With HSE06, we obtain for Tl3Y2Br9 [P-3m1] a calculated least direct gap of 4.46 eV.
With HSE06, we obtain for barium lanthanum rhenium oxide (Ba2LaReO6) [I4/m] a volume of 15.7 Å³ per atom.
With PBE, we obtain for Ni2AsSe [P-6m2] a net moment of 0.00 μB per atom.
Calculations on lithium chromium fluoride (Li2CrF6) [P42/mnm] with r2SCAN+rVV10 (remark: the magnetic order is undecided) yield a net moment of 0.22 μB per atom.
With r2SCAN+U, we obtain for MoO(P2O7) [P1] a calculated least direct gap of 2.29 eV.
With PBEsol, we obtain for USbS [I4/mmm] a PBEsol gap of the bands other than f, at the valence in the Hubbard-I limit of 0.0 eV.
With r2SCAN+rVV10, we obtain for Pd3SeS3Cl2 [Cm] an energy above competing phases of 33 meV/atom.
Calculations on K3TiCl2F4 [I-4m2] with r2SCAN+U yield a net moment of 0.00 μB per atom.